With r2SCAN, we obtain for Ga2BaGe2O8 [P21/c] a per-atom electron population of the occupied Ba(5p) states of 5.9, a barycentre of the filled part of the Ba 5p band referenced to the valence band edge E_v of -9.77 eV, a per-atom electron population of the occupied Ga(4s) states of 0.5, a barycentre of the filled part of the Ga 4s band referenced to the valence band edge E_v of -5.37 eV, a per-atom electron population of the occupied Ga(4p) states of 0.8 and a barycentre of the filled part of the Ga 4p band referenced to the valence band edge E_v of -2.90 eV.